First-principles data

PBEsol on r²SCAN geometries predicts that Na in solid solution in tetragonal Ru2Al3 [#139] (Δμ_i ≤ 0 and vacancy E_f ≥ 0 as the only bounds on the rich limits, no limits from other compounds) (remark: the same calculation in r2SCAN missed its lab check; this route is in doubt) has an equilibrium activation energy of diffusion by Ru vacancies, from its most stable site (Ru-rich) of 5.92 eV, an equilibrium activation energy of diffusion by Al vacancies, from its most stable site (Ru-rich) of 2.99 eV, an equilibrium activation energy of diffusion by Ru vacancies, from its most stable site (Al-rich) of 3.37 eV and an equilibrium activation energy of diffusion by Al vacancies, from its most stable site (Al-rich) of 6.03 eV.